CdHgSeTe (space group Pm, No. 6), under uniaxial strain of +1.6% in the [001] direction
functional: WC
strain energy per atom: 0.816 meV atom⁻¹
uniaxial stress σ (positive in tension): 0.551 GPa

WPt2 (space group Immm), +3% biaxial strain in the (001) plane
functional: PET-OMAD-S (machine-learned potential)
strain energy per atom: 45.34 meV atom⁻¹
average in-plane stress (tensile positive): 15.56 GPa

Rb2CaThO4 (space group P2/m, No. 10), (010) plane strained biaxially by +1.2%
functional: PBEsol
strain energy per atom: 2.219 meV atom⁻¹
average in-plane stress (tensile positive): 1.611 GPa

chalcopyrite ZnSnSb2, (001) plane strained biaxially by +1.2%
functional: PBEsol
strain energy per atom: 1.700 meV atom⁻¹
average in-plane stress (tensile positive): 0.757 GPa

PtNi4 (space group I4/m, No. 87), under uniaxial strain of -1.5% in the [110] direction
functional: SevenNet-0 (machine-learned potential)
strain energy per atom: 0.984 meV atom⁻¹
uniaxial stress σ (positive in tension): -1.742 GPa

Ag2HgBr2I2 (space group P1), +1.5% biaxial strain in the (010) plane, other dimensions held
functional: AM05
strain energy per atom: 1.370 meV atom⁻¹
average in-plane stress (tensile positive): 0.399 GPa

FeSi-type RuSi (space group P213, No. 198), under uniaxial strain of +1.5% in the [001] direction
functional: CHGNet 0.3.0 (machine-learned potential)
strain energy per atom: -8.624 meV atom⁻¹
uniaxial stress σ (positive in tension): 0.256 GPa

Au4SnSiBi4 (space group Pm, No. 6), (001) plane strained biaxially by +1.5%
functional: r2SCAN
remark: doubtful
strain energy per atom: 2.112 meV atom⁻¹

AuGaTe2 (space group I-42d, No. 122), under uniaxial strain of +3.6% in the [110] direction
functional: r2SCAN
strain energy per atom: 6.915 meV atom⁻¹
uniaxial stress σ (positive in tension): 1.997 GPa

LiNbO3-type ZnTiO3 (space group R3c), -3% uniaxial strain along [0001]
functional: PBEsol
strain energy per atom: 5.793 meV atom⁻¹
uniaxial stress σ (positive in tension): -6.057 GPa

A15 Ti3Pt, +1.5% [001]/[110] shear strain
functional: PET-OMat-S (machine-learned potential)
strain energy per atom: 0.584 meV atom⁻¹
shearing stress (τ): 0.805 GPa

CsRbLiInH6 (space group P3m1, No. 156), (0001) plane strained biaxially by +0.8%
functional: r2SCAN
strain energy per atom: 0.313 meV atom⁻¹
average in-plane stress (tensile positive): 0.359 GPa

InSbSSe2 (space group P3m1, No. 156), +4.5% [11-20]/[1-100] shear strain
functional: r2SCAN+D3(BJ)
strain energy per atom: 2.875 meV atom⁻¹
shearing stress (τ): 0.711 GPa

low-pressure Mg3BN3, (11-20) plane strained biaxially by +0.5%
functional: PET-OMat-S (machine-learned potential)
strain energy per atom: 0.339 meV atom⁻¹
average in-plane stress (tensile positive): 0.864 GPa

zinc-blende BeTe, +1.5% [110]/[001] shear strain
functional: GFN1-xTB (tight binding)
strain energy per atom: 1.118 meV atom⁻¹
shearing stress (τ): 1.123 GPa

hexagonal-diamond Ge, under uniaxial strain of +1% in the [1-100] direction
functional: LDA
strain energy per atom: 0.917 meV atom⁻¹
uniaxial stress σ (positive in tension): 1.260 GPa

Na2CaSnSTe3 (space group Cm, No. 8), under biaxial strain of +3% in the (100) plane, other dimensions fixed
functional: PBEsol
strain energy per atom: 7.262 meV atom⁻¹
average in-plane stress (tensile positive): 1.082 GPa

periclase (MgO), under uniaxial strain of +1% in the [001] direction
functional: LDA
strain energy per atom: 0.755 meV atom⁻¹
uniaxial stress σ (positive in tension): 2.647 GPa

BaWSe4 (space group I41/amd, No. 141), under biaxial strain of +2% in the (001) plane, other dimensions fixed
functional: r2SCAN
strain energy per atom: 3.655 meV atom⁻¹
average in-plane stress (tensile positive): 0.736 GPa

MgZn2S3 (space group P3m1, No. 156), (0001) plane strained biaxially by -0.5%
functional: LDA
strain energy per atom: 0.456 meV atom⁻¹
average in-plane stress (tensile positive): -0.740 GPa

PbTa2O6 (space group P4/mmm), +0.75% uniaxial strain along [001]
functional: r2SCAN
strain energy per atom: 0.765 meV atom⁻¹
uniaxial stress σ (positive in tension): 2.318 GPa

MgTlBiCl6 (space group P312, No. 149), (11-20) plane strained biaxially by +1.2%
functional: r2SCAN
strain energy per atom: 0.564 meV atom⁻¹
average in-plane stress (tensile positive): 0.243 GPa

CdHg2Zn2Se5 (space group I-4m2, No. 119), (001) plane strained biaxially by -1%
functional: PBEsol
strain energy per atom: 0.858 meV atom⁻¹
average in-plane stress (tensile positive): -0.535 GPa

FeRh3Al2 (space group P4/mmm, No. 123), under uniaxial strain of -1.5% in the [100] direction
functional: SevenNet-l3i5 (machine-learned potential)
strain energy per atom: 0.722 meV atom⁻¹
uniaxial stress σ (positive in tension): -1.208 GPa

Ta2Co (space group I4/mcm, No. 140), (001) plane strained biaxially by -1%
functional: PET-OMAD-S (machine-learned potential)
strain energy per atom: 3.290 meV atom⁻¹
average in-plane stress (tensile positive): -3.510 GPa

SrLaAuSTe2 (space group Cmcm, No. 63), under biaxial strain of +1.6% in the (001) plane, other dimensions fixed
functional: PET-OMat-S (machine-learned potential)
strain energy per atom: 4.397 meV atom⁻¹
average in-plane stress (tensile positive): 1.430 GPa

Sr6Ca2N4Se (space group R3m), -0.8% biaxial strain in the (0001) plane
functional: r2SCAN
strain energy per atom: 0.850 meV atom⁻¹
average in-plane stress (tensile positive): -0.645 GPa

RbLiCl2 (space group P4/nmm, No. 129), uniaxial [001] strain of +2.4%, laterally clamped
functional: PBEsol
strain energy per atom: 1.431 meV atom⁻¹
uniaxial stress σ (positive in tension): 0.834 GPa

Cs3PS3 (space group R3m, No. 160), uniaxial [1-100] strain of +1.5%, laterally clamped
functional: BLYP
remark: doubtful: it relaxed to a cell whose proportions differ from the given one's by over 8%
strain energy per atom: 0.355 meV atom⁻¹
uniaxial stress σ (positive in tension): 0.182 GPa

GaAl5SbAs5 (space group P3m1, No. 156), (0001) plane strained biaxially by -1.5%
functional: r2SCAN
strain energy per atom: 5.667 meV atom⁻¹
average in-plane stress (tensile positive): -2.591 GPa

Al4PAsSb2 (space group R3m), +2.4% shear strain between [1-100] and [11-20]
functional: optB88-vdW
strain energy per atom: 1.809 meV atom⁻¹
shearing stress (τ): 0.927 GPa

Sr2OIBr (space group Ima2, No. 46), (100) plane strained biaxially by +0.75%
functional: PBEsol
strain energy per atom: 0.490 meV atom⁻¹
average in-plane stress (tensile positive): 0.352 GPa